Calculated properties

Calculations on Fr₂MnSe₂ [Ibam, No. 72] with r2SCAN+rVV10 yield a dNN(Mn–Se) of 2.55 Å and a dNN(Fr–Se) of 3.64 Å.
With r2SCAN+SOC, we obtain for MgInCr4Se8 [F-43m] a mL(Cr) with spins along the a direction of -0.006 μ_B.
Calculations on CsI₆LiTe [P312, No. 149] with r2SCAN+rVV10 yield a ΔEf of -0.74 eV per atom.
Calculations on BiCdIO₂ [P2₁/m, No. 11] with r2SCAN+rVV10 yield a distance to the convex hull of 20 meV/atom, a cohesive energy (E_coh) of 3.40 eV per atom, a density of 7.30 g/cm^3 and a formation energy per atom including spin-orbit coupling of -1.103 eV per atom.
With r²SCAN, we obtain for CaRh₆Y₅ [Immm, No. 71] a reflection dip wavelength λ_dip of 460 nm and a reflectance at the local minimum of the reflection spectrum of 32 %.
Calculations on Ge₂IrSc₆ [P6̄2m, No. 189] with r²SCAN yield a N_3d(EF) of Sc in states/(eV·Sc atom) of 0.80, a N_5d(EF) of Ir in states/(eV·Ir atom) of 0.26, a N_4s(EF) of Ge in states/(eV·Ge atom) of 0.011 and a N_4p(EF) of Ge in states/(eV·Ge atom) of 0.12.
Calculations on Co22B6Sb [Fm-3m] with r2SCAN+SOC yield a mL(Sb) with spins along the a direction of 0.002 μ_B.
With r²SCAN, we obtain for Ag₃O₈P₂ [P1, No. 1] a net spin moment of 0.00 μB/atom.